* KYAg10 (P6/mmm), -1.6% uniaxial strain along [1-100]: PBEsol calculated bandgap energy 0.0 eV
* HfSnS$_2$Se$_2$ (P3m1), +3% equibiaxial strain in (0001): LDA calculated bandgap energy 0.4 eV